Crystal & Case & Functional & Lattice constant (fixed at the lone layer's) [Å] \\
\hline
5-layer stack of WSe2 in AbA CaC AcA CaC AcA stacking & anion positions in capital letters, lowest atomic plane first & r²SCAN+rVV10 & 3.303 \\